Computed values

crystal, system, method, remark, bond length O-C [Å], bond length O-Hf (to the surface) [Å], hydrogen-bond length from H to its acceptor (accepted from O) [Å], height above the adsorbate-free surface's top heavy atom [Å]
aminated m-HfO₂(001) with 3.8 bridging NH₂/nm² and 3.8 bridging OH/nm², "O atom (bonded to C, and to Hf of the surface; accepting an H bond from O) of intact adsorbed acetylacetone (enol), adsorption density 0.95 nm⁻²", r²SCAN+rVV10, "the surface is metastable, as it has a lower form; at best metastable, as a reacted form is lower", 1.25, 2.47, 1.76, 1.0